At the GLLB-SC level, BN6O10P7 (P1) shows a theoretical offset of the lowest direct bandgap above the fundamental bandgap with the GLLB-SC functional of 0.22 eV.
According to GLLB-SC, O6RhSbSn (P42nm) has a theoretical offset of the lowest direct bandgap above the fundamental bandgap with the GLLB-SC functional of 0.00 eV.
At the GLLB-SC level, Tl5VO5 (P1) shows a theoretical offset of the lowest direct bandgap above the fundamental bandgap with the GLLB-SC functional of 0.02 eV.